With r2SCAN, we obtain for magnesium tantalate (space group Pbcn) a B/G ratio of 1.86, a compressional wave velocity of 5.84 km s⁻¹, a S-wave velocity V_S of 3.27 km s⁻¹, a mean sound velocity v_m of 3.64 km s⁻¹, a Θ_D of 482 K and a minimum phonon thermal conductivity of 1.4 W/m-K. Calculations on CaF2SbSr (space group I4mm) with r2SCAN yield a shortest Ca–F bond length of 2.33 Å, a shortest Sr–F bond length of 2.46 Å and a shortest Ca–Sb bond length of 3.44 Å. With r2SCAN, we obtain for FLi4O4V (space group Cc) a conduction-band density-of-states effective mass of 15 m_e, an effective density of states at the conduction band edge at 300 K of 1.4e+21 cm^-3, an energy difference between the first and second conduction bands of 0.00 eV, an effective mass of holes of 9.6 m_e, a density of states effective mass of holes of 9.0 m_e and a VB effective density of states at 300 K of 6.8e+20 cm^-3. With r2SCAN+rVV10 shifted to the HSE06 gap, we obtain for TlCuSe (space group P4/nmm) a theoretical absorption edge offset above E_g of 1.10 eV, a threshold energy for direct absorption of 10 per micrometer of 1.60 eV, an α_direct at λ = 589 nm of 30 per μm and an ideal solar cell efficiency η (thickness L = 0.5 μm, direct absorption) of 3.5 %. With r2SCAN, we obtain for BaSrRh2N2 (space group P-4m2) a reflectance at a wavelength of 450 nm of 45 %, a reflectance at a wavelength of 550 nm of 33 %, a reflectance at a wavelength of 633 nm of 47 % and a reflectance at a wavelength of 650 nm of 49 %. Calculations on GePuSr (space group P4/nmm) with r2SCAN yield a Fermi-level density of states of 1.01 per eV per atom. With r2SCAN+rVV10, we obtain for the 121Sb Mössbauer spectrum of C32H16CuF12N8Sb2 (space group P-1) a δ(Sb) relative to InSb of 9.89 mm/s, a quadrupolar coupling constant at the Sb nucleus of 0.43 mm/s, an antimony electric field gradient (V_zz) of -0.99 ×10²¹ V/m² and an antimony electric field gradient (EFG) asymmetry parameter of 0.88. Calculations on Mg2Pt2Sn (space group Immm) with r2SCAN yield a Fermi-level density of states of 0.35 per eV per atom. Calculations on Br11Hg5Tl (space group C2/m) with r2SCAN+rVV10 yield a shortest Hg–Br bond length of 2.46 Å and a shortest Tl–Br bond length of 3.36 Å. With r2SCAN, we obtain for Co3Ge2Zn2 (space group R-3m) a d ln M/d ln V of 13.4 and a bulk modulus of 148 GPa. With r2SCAN, we obtain for Au2Ca8In (space group C2/m) a DOS at the Fermi level (SOC included) of 0.59 per eV per atom. Calculations on CsLi2OsBr8 (space group P-1) with r2SCAN+rVV10 yield a formation enthalpy of -1.01 eV per atom.